Simulation summary

## monoclinic InGaAl4SbAs5 (space group Cm)
PBEsol+D3 results
remark: doubtful: it includes the strain energy of another functional's geometry
ΔE_mix vs. Cm InGaAl4Sb6 and Cm InGaAl4As6: 26.03 meV atom⁻¹